HSE06 hybrid DFT predicts that scandium on the titanium site (ScTi) (site 2 of 2) in triclinic MoWTi2C3 (P1) (1/8 substitution) (remark: doubtful: it includes the strain energy of another functional's geometry) has a ΔE$_{sub}$ of 0.80 eV.
PET-OMat-S+D3(BJ) (machine-learned potential) gives an As-on-Se substitution (As$_\text{Se}$) in ZnCdSSe (Pmn2$_1$, no. 31) (on 1 of 8 sublattice sites) a ΔE$_{sub}$ of 1.73 eV.
r2SCAN+SOC gives a Sn-on-In substitution (Sn$_\text{In}$) in InTi$_2$N (R$\bar{3}$m, no. 166) (on 1 of 7 sublattice sites) a ΔE$_{sub}$ of 0.24 eV.
DFT-LDA predicts that a Cl-on-I substitution (Cl$_\text{I}$) (site 2 of 2) in SnInI$_3$ (Cmcm, no. 63) (on 1 of 18 sublattice sites) (remark: doubtful: it includes the strain energy of another functional's geometry) has a ΔE$_{sub}$ of -0.34 eV.
rev-vdW-DF2 gives a Sb-on-Te substitution (Sb$_\text{Te}$) in Sn$_3$Te$_2$S$_2$ (P$\bar{1}$, no. 2) (on 1 of 10 sublattice sites) (remark: doubtful: it includes the strain energy of another functional's geometry) a ΔE$_{sub}$ of 0.73 eV.
HSE06 hybrid DFT predicts that Ti substituting for V in VWTaC3 (P3m1) (1 in 4) has a ΔE$_{sub}$ of -1.59 eV.
r2SCAN+D3(BJ) predicts that a Sb-on-S substitution (Sb$_\text{S}$) (site 3 of 4) in Pt$_4$S$_4$Se$_3$Te (Pm, no. 6) (on 1 of 8 sublattice sites) has a ΔE$_{sub}$ of 0.35 eV.
vdW-DF gives Sr substituting for K in K2CuNiF6 (I4/mmm) (1 in 6) (remark: doubtful: it includes the strain energy of another functional's geometry) a ΔE$_{sub}$ of -3.50 eV.
optPBE-vdW predicts that an In-on-Ge substitution (In$_\text{Ge}$) (4-fold site) in SnZn$_4$La$_2$Ge$_3$ (C222, no. 21) (on 1 of 9 sublattice sites) (remark: doubtful: it includes the strain energy of another functional's geometry) has a ΔE$_{sub}$ of 0.05 eV.
GGA-PBEsol predicts that a Si-on-Ga substitution (Si$_\text{Ga}$) in Ga$_3$La (P6$_3$/mmc, no. 194) (on 1 of 18 sublattice sites) has a ΔE$_{sub}$ of 0.10 eV.
GGA-PBEsol predicts that a Se-on-P substitution (Se$_\text{P}$) (next to 1 Al and 3 Ga) in AlGa$_6$P$_2$As$_5$ (Cm, no. 8) (on 1 of 6 sublattice sites) has a ΔE$_{sub}$ of 0.60 eV.
TM predicts that a Cu-on-Ni substitution (Cu$_\text{Ni}$) in half-Heusler NiTiSb (on 1 of 8 sublattice sites) (remark: doubtful: it includes the strain energy of another functional's geometry) has a ΔE$_{sub}$ of 1.48 eV.
PET-OMat-S (machine-learned potential) predicts that a Sb-on-Pb substitution (Sb$_\text{Pb}$) in PbCuYS$_3$ (Pnma, no. 62) (on 1 of 8 sublattice sites) (remark: doubtful: the cells may differ in a second way, such as a distortion that only some of them made, so their differences needn't come from the stated change) has a ΔE$_{sub}$ of 1.66 eV.
r2SCAN+SOC gives an Al-on-Si substitution (Al$_\text{Si}$) (site 1 of 2) in SnSiGe$_2$ (P$\bar{4}$m2, no. 115) (on 1 of 8 sublattice sites) (remark: doubtful: it includes the strain energy of another functional's geometry) a ΔE$_{sub}$ of 0.10 eV.
r2SCAN meta-GGA gives a Hf-on-Zr substitution (Hf$_\text{Zr}$) in AlZrSc (I4mm, no. 107) (on 1 of 9 sublattice sites) a ΔE$_{sub}$ of 0.10 eV.
r2SCAN meta-GGA gives an Ag-on-Na substitution (Ag$_\text{Na}$) (6-fold site) in Na$_3$Fr$_2$I$_5$ (C2/m, no. 12) (on 1 of 9 sublattice sites) a ΔE$_{sub}$ of 2.64 eV.
GGA-PBEsol gives Cl substituting for Se in Sc2CuSe4 (I41/amd) (1 in 16) a ΔE$_{sub}$ of -1.38 eV.
r2SCAN meta-GGA predicts that a La-on-Y substitution (La$_\text{Y}$) (next to 3 N) in Y$_8$CN$_3$ (R$\bar{3}$m, no. 166) (on 1 of 32 sublattice sites) has a ΔE$_{sub}$ of 0.52 eV.
r2SCAN meta-GGA gives a Bi-on-Zr substitution (Bi$_\text{Zr}$) in Zr$_3$O (P6$_3$22, no. 182) (on 1 of 18 sublattice sites) a ΔE$_{sub}$ of 0.96 eV.
r2SCAN meta-GGA predicts that a Fe-on-Mn substitution (Fe$_\text{Mn}$) in MnCrAs (P4/nmm, no. 129) (on 1 of 8 sublattice sites) (remark: doubtful: it includes the strain energy of another functional's geometry) has a ΔE$_{sub}$ of 0.43 eV.
MACE-MPA-0 (machine-learned potential) predicts that a Br-on-S substitution (Br$_\text{S}$) (site 1 of 3) in Ag$_3$AsS$_4$ (Pmn2$_1$, no. 31) (on 1 of 16 sublattice sites) has a ΔE$_{sub}$ of -0.45 eV.
optB88-vdW gives a Zr-on-Ca substitution (Zr$_\text{Ca}$) in RhCaGe$_3$ (I4mm, no. 107) (on 1 of 5 sublattice sites) (remark: doubtful: it includes the strain energy of another functional's geometry) a ΔE$_{sub}$ of 1.36 eV.
HSE06 hybrid DFT gives a Nb-on-W substitution (Nb$_\text{W}$) in WCaO$_4$ (I4$_1$/amd, no. 141) (on 1 of 6 sublattice sites) a ΔE$_{sub}$ of 1.78 eV.
r2SCAN meta-GGA predicts that a Ge-on-Ga substitution (Ge$_\text{Ga}$) (5-fold site) in Ga$_3$ZnLa (I4mm, no. 107) (on 1 of 15 sublattice sites) has a ΔE$_{sub}$ of 0.38 eV.
SG4 gives Rh substituting for In in In2Si2O7 (C2/m) (1 in 8) (remark: doubtful: it includes the strain energy of another functional's geometry) a ΔE$_{sub}$ of 3.36 eV.
MACE-MPA-0 (machine-learned potential) predicts that a Br-on-O substitution (Br$_\text{O}$) (next to 3 Ga) in ZnGaInO$_4$ (R3m, no. 160) (on 1 of 28 sublattice sites) has a ΔE$_{sub}$ of 4.79 eV.
HSE06 hybrid DFT predicts that Au substituting for Zn in Ba3Pd4Zn4 (I-42m) (1 in 12) has a ΔE$_{sub}$ of -0.24 eV.
HSE06 hybrid DFT predicts that a Pb-on-Mo substitution (Pb$_\text{Mo}$) in RuMoNb$_2$ (Fm$\bar{3}$m, no. 225) (on 1 of 8 sublattice sites) (remark: doubtful: it includes the strain energy of another functional's geometry) has a ΔE$_{sub}$ of 3.09 eV.
HSE06 hybrid DFT predicts that a Cd-on-Mg substitution (Cd$_\text{Mg}$) in Ga$_2$MgTe$_4$ (I$\bar{4}$, no. 82) (on 1 of 5 sublattice sites) has a ΔE$_{sub}$ of 0.80 eV.
HSE06 hybrid DFT gives a Ni-on-Rh substitution (Ni$_\text{Rh}$) in A15 RhCr$_3$ (on 1 of 8 sublattice sites) (remark: doubtful: the cells may differ in a second way, such as a distortion that only some of them made, so their differences needn't come from the stated change) a ΔE$_{sub}$ of -0.33 eV.
r2SCAN meta-GGA gives Pt substituting for Ni (site 1 of 3) in Ni5AuAgIn5 (Cm) (1 in 15) a ΔE$_{sub}$ of -0.76 eV.
r2SCAN meta-GGA gives a Zn-on-Mn substitution (Zn$_\text{Mn}$) in full-Heusler GaMnCo$_2$ (on 1 of 8 sublattice sites) a ΔE$_{sub}$ of 0.73 eV.